Computed values

r2SCAN ΔSCF on r2SCAN+rVV10 geometries predicts that a C atom (bonded to H, 2 C and Hf; one of 5 alike) of intact adsorbed HfCp(NMe2)3 on clean (110) surface of GaAs (coverage 0.74 × 10¹⁴ cm⁻²) (remark: its lab check passed, but had no case like this) has a C 1s binding energy (referenced to the vacuum level of the adsorbate-free surface, calibrated to one measured line) of 289.91 eV.

HSE06 ΔSCF on r2SCAN+rVV10 geometries gives a C atom (bonded to H and 2 C; one of 5 alike) of intact adsorbed benzaldehyde on hydroxylated monoclinic ZrO2(-111), with 4.5 bridging OH per nm² (coverage 0.75 per nm²) (remark: its lab check passed, but had no case like this; a bond of the surface opens) a C 1s binding energy (referenced to the vacuum level of the adsorbate-free surface, calibrated to one measured line) of 289.58 eV.

PBEsol ΔSCF on r2SCAN+rVV10 geometries predicts that a C atom (in C4H10N; bonded to 3 H and C; one of 2 alike) of the adsorbed product of the step SiH2(NEt2)2 → SiH2(NEt2)* + NEt2* on clean (-111)-oriented monoclinic HfO₂ surface (coverage 0.76 × 10¹⁴ cm⁻²) (remark: its lab check passed, but had no case like this; the product may have lower forms) has a C 1s binding energy (referenced to the vacuum level of the adsorbate-free surface, calibrated to one measured line) of 289.48 eV.

r2SCAN ΔSCF on r2SCAN+rVV10 geometries predicts that a C atom (bonded to 3 H and C; one of 6 alike) of intact adsorbed Mo(NtBu)2(NMe2)2 on clean (110) surface of molybdenum (coverage 0.65 × 10¹⁴ cm⁻²) (remark: its lab check passed, but had no case like this; at best metastable, as a reacted form is lower) has a C 1s binding energy (referenced to the Fermi level, calibrated to one measured line) of 284.68 eV.

RPBE ΔSCF on r2SCAN+rVV10 geometries gives a C atom (bonded to O and Cr; one of 5 alike) of intact adsorbed Cr(CO)6 on bare (010) surface of NiSi (space group Pnma, b < a and b < c) (coverage 0.89 × 10¹⁴ cm⁻²) (remark: its lab check passed, but had no case like this; the thin slab distorts; the surface is metastable, as it has a lower form; at best metastable, as a reacted form is lower; a charge-transfer final state, so the main line may lie higher) a C 1s binding energy (referenced to the Fermi level, calibrated to one measured line) of 285.90 eV.

HSE06 ΔSCF on r2SCAN+rVV10 geometries gives a C atom (in C3H9O4Si; bonded to 3 H and O) of the adsorbed product of the step O-SiHMe(OEt)* + O3 → O-SiH(OEt)(OOOMe)* (earlier: SiHMe(OEt)2 binds at O-H and loses OEt as EtOH) on OH-terminated α-cristobalite SiO₂(101) bearing 4.9 single Si–OH groups per square nanometer (coverage 0.61 × 10¹⁴ cm⁻²) (remark: its lab check passed, but had no case like this; the product may have lower forms) a C 1s binding energy (referenced to the vacuum level of the adsorbate-free surface, calibrated to one measured line) of 291.95 eV.

r2SCAN ΔSCF on r2SCAN+rVV10 geometries gives a surface C atom (bonded to 3 H, and to N of the adsorbate; 2.3 Å above the adsorbate-free surface's top heavy atom) beside reacted N2O (turned into CH3N2O (with CH3 from the slab, on Si)) on Si(111)–CH₃ (one Si–CH₃ bond on each surface Si) (coverage 0.87 × 10¹⁴ cm⁻²) (remark: other products may be lower) a C 1s binding energy (referenced to the vacuum level of the adsorbate-free surface, calibrated to one measured line) of 290.27 eV.

HSE06 ΔSCF on r2SCAN+rVV10 geometries gives a C atom (in C11H19O2; bonded to 4 C; one of 2 alike) of reacted 2,2,6,6-tetramethyl-3,5-heptanedione (enol) (split into C11H19O2 (on Cu) and H (on O)) on clean (111) surface of Cu₂O (coverage 0.81 × 10¹⁴ cm⁻²) (remark: its lab check passed, but had no case like this; another termination may be more stable; the surface is metastable, as it has a lower form; includes a rearrangement of the slab; other products may be lower) a C 1s binding energy (referenced to the vacuum level of the adsorbate-free surface, calibrated to one measured line) of 290.74 eV.

HSE06 ΔSCF on r2SCAN+rVV10 geometries predicts that a C atom (bonded to H and 2 C; one of 4 alike) of intact adsorbed benzotriazole on pristine anatase TiO₂(101) (coverage 0.86 × 10¹⁴ cm⁻²) (remark: its lab check passed, but had no case like this) has a C 1s binding energy (referenced to the vacuum level of the adsorbate-free surface, calibrated to one measured line) of 290.55 eV.

PBEsol ΔSCF on r2SCAN+rVV10 geometries predicts that a C atom (bonded to H and 2 C, and to Pt of the surface) of intact adsorbed hexafluoroacetylacetone (enol) on clean (111) surface of platinum (coverage 0.94 × 10¹⁴ cm⁻²) (remark: its lab check passed, but had no case like this) has a C 1s binding energy (referenced to the Fermi level, calibrated to one measured line) of 284.38 eV.

HSE06 ΔSCF on r2SCAN+rVV10 geometries predicts that a C atom (bonded to 3 H and C; C-C 1.53 Å) of intact adsorbed Ru(EtCp)2 on bare (0001)-oriented β-Si₃N₄ surface (coverage 0.67 × 10¹⁴ cm⁻²) (remark: its lab check passed, but had no case like this; the surface is metastable, as it has a lower form; partly dissociated, with a bond stretched by over 18%) has a C 1s binding energy (referenced to the vacuum level of the adsorbate-free surface, calibrated to one measured line) of 290.54 eV.

PBEsol ΔSCF on r2SCAN+rVV10 geometries gives a C atom (in C2H6Al; bonded to 3 H and Al; C-Al 1.97 Å) of the adsorbed product of the step O-H* + AlMe3 → O-AlMe2* + CH4 on hydroxylated bixbyite Y2O3(111), with 3.1 bridging OH per nm² (coverage 0.52 per nm²) (remark: its lab check passed, but had no case like this; the product may have lower forms) a C 1s binding energy (referenced to the vacuum level of the adsorbate-free surface, calibrated to one measured line) of 287.07 eV.